Computed values

formula, symmetry, system, functional, result
CoHf4P, #124, -0.75% uniaxial strain along [001], optB88-vdW, mean density of states in a window of roughly ±0.4 eV centred on EF 0.870 states/eV per atom
4Hb-TaS2, P63/mmc, -1.5% uniaxial strain along [1-100], rMGGAC, mean density of states in a window of roughly ±0.4 eV centred on EF 0.495 states/eV per atom
C3N3Ta2W4, #156, -, HSE06, mean density of states in a window of roughly ±0.4 eV centred on EF 0.153 states/eV per atom; Hill-averaged shear modulus GH 264.7 GPa; isotropic Young's modulus in the Voigt–Reuss–Hill (VRH) scheme 648.8 GPa; elastic modulus C11 732.9 GPa; elastic modulus C12 226.7 GPa; elastic modulus C13 179.1 GPa
Al2CoCuRu2Ti2, #115, P-4m2 order with 67% unlike pairs, PBEsol, mean density of states in a window of roughly ±0.4 eV centred on EF 0.406 states/eV per atom; energy relative to the P-4m2 ordering with 100% unlike pairs -24.94 meV atom⁻¹